First-principles data

[r2SCAN] Heusler TiPd2Al in Fm-3m, no. 225, scandium atom occupying a titanium lattice site (Sc_Ti), sublattice concentration 1/8: substitutional energy = -0.90 eV
[r2SCAN] sodium thioarsenate (Na3AsS4) in Pmn21, no. 31: median photon energy of the optical transitions = 6.952 eV
[r2SCAN] MnAu2Sn6 in Immm, no. 71, (110) surface, t_film = 11.1 Å: N(E) within ~0.2 eV of E_F = 0.439 states/eV per atom, degree of spin polarisation around E_F = -9.44 %, maximum local spin moment = 4.085 μ_B
[HSE06] BiNbO4 in P-1, Zn substituting for Bi (6-fold site), 1 in 4: cell parameter a = 5.449 Å, b = 7.731 Å, unit cell dimension c = 7.691 Å, avg. dopant–NN distance (6 neighbors) = 2.352 Å, change in cell volume per atom = -3.974 %
[HSE06] Mg3RhCu2 in P4/mmm, no. 123, (110) surface, t_film = 8.9 Å (remark: doubtful: it includes the strain energy of another functional's geometry): γ_surf = 1.30 J m-2
[PBEsol+DMFT] CoFe2Se4 in C2/m, no. 12, (010) surface, t_film = 6.9 Å: maximum long-time d-shell magnetic moment in the paramagnetic phase = 1.620 μ_B, largest instantaneous d-shell moment m_inst = 2.258 μ_B, effective mass enhancement = 2.466
[r2SCAN+SOC] Sc2AuAl3 in P63/mmc, (10-10) surface, 13.9 Å film: N(E) within ~0.2 eV of E_F = 0.746 states/eV per atom
[GFN1-xTB (tight binding)] Ga6P5As in C2, no. 5: Debye characteristic temperature from elastic data = 359.3 K
[r2SCAN] Ag6InSn in P-6m2, no. 187, bismuth atom occupying a tin lattice site (Bi_Sn), sublattice concentration 1/6: cell parameter a = 6.011 Å, unit cell dimension c = 4.793 Å, avg. dopant–NN distance (12 neighbors) = 3.056 Å, change in cell volume per atom = 0.818 %
[mBEEF] Hf2Zr2WC5 in R3m: N(E) within ~0.4 eV of E_F = 0.202 states/eV per atom
[r2SCAN] Sc3Ru3Ge2Si in P-62m, no. 189, neutral silicon-on-ruthenium antisite (Si_Ru), 27-atom supercell: mean outward NN displacement Δr around the defect = 0.006 Å, largest displacement magnitude among host-lattice atoms = 0.188 Å
[LDA] Ba2LaTaO6 in R-3, no. 148, neutral oxygen self-interstitial (O_i), 30-atom cell, chemical potentials of the pure elements (remark: doubtful: it includes the strain energy of another functional's geometry): formation energy E_f = 0.01 eV